crystal & system & functional & remark & polar displacement of the cations relative to the anions in the film's middle (in-plane magnitude) [Å] \\
\hline
freestanding (101)-oriented ZrO₂ thin film 8 cation layers thick, cut from the ferroelectric orthorhombic Pca2_1 phase & polar axis c, 1×2 cell, with 3 × (F⁻ added on the positive face and O replaced by F on the negative face) per 74 Å² cell & r²SCAN+rVV10 & not checked against measurements & 0.280 \\